Within HISS, O vacancy in the vicinity of the a-InGaZn4O7/a-Al2O3 interface (5.2 Å from interface 1 in a-Al2O3, coordinated by 3 Al) (remark: one site in one model; one charge is only metastable; a nearby site is lower; a lower state of another sort isn't counted; includes a wider rearrangement of the stack; not converged with the cell's size; a lower structure may be missing; the same calculation in HSE06 missed its lab check) is found to have an E_t − E_v (+2/0), a-InGaZn4O7 of 4.69 eV.
Within TASK, interstitial O near the interface of amorphous HfO2 on amorphous InGaZn4O7 (7.1 Å into the amorphous InGaZn4O7 from interface 1, bonded to 1 In + 1 O + 1 Zn at charge 0, bonded to 1 Ga + 1 In + 1 Zn at charge -2) (remark: one site in one model; a metastable level in HSE06; the glass itself may hold the carrier; the defect moves or rebonds away from this site; the same calculation in HSE06 missed its lab check) is found to have an E_t − E_v (0/-1), a-InGaZn4O7 of 0.79 eV.